First-principles data

a Ge vacancy near the interface of SiO2 on Si0.75Ge0.25(001) strained to Si, 2.1 Å into the Si0.75Ge0.25 from interface 1, at a site bonded to 1 Ge + 3 Si
functional: HISS
remark: one site in one model; a metastable level in HSE06; a lower state of another sort isn't counted; the same calculation in HSE06 missed its lab check
-1/-2 trap level above the Si$_{0.75}$Ge$_{0.25}$ valence band edge: 1.10 eV

H interstitial near the interface between HfO$_2$/SiO$_2$ and Si$_{0.75}$Ge$_{0.25}$(001) strained to Si, 1.6 Å into the amorphous SiO2 from interface 1, the upper (001) face of Si0.75Ge0.25 against SiO2, bonded to 1 O at charge +1, bonded to 1 Si at charge -1
functional: HISS
remark: one site in one model; one charge is only metastable; a lower state of another sort isn't counted; its depth differs with its charge; the same calculation in HSE06 missed its lab check
+1/0 trap level above the Si$_{0.75}$Ge$_{0.25}$ valence band edge: 1.31 eV